DFT results

r2SCAN meta-GGA predicts that Au on Ga's site in Ga7AlAs8 (F-43m) (an ordered alloy, on the 4a site with 4 As neighbours at a mean 2.46 Å) (remark: the spin is unsure) has a number of unpaired electrons per defect of charge 0 of 2, a number of unpaired electrons per defect of charge -1 of 1, a number of unpaired electrons per defect of charge -2 of 0.0 and a μ_Au in the PAW sphere at defect charge state q = -1 of 0.15 μB. r2SCAN meta-GGA predicts that interstitial Zn in InAlP2 (P-4m2) (remark: a lower state may be missing; the spin is unsure) has a number of unpaired electrons per defect of charge +2 of 0.0, a number of unpaired electrons per defect of charge +1 of 1, a number of unpaired electrons per defect of charge 0 of 0.0 and a μ_Zn in the PAW sphere at defect charge state q = +1 of 0.15 μB.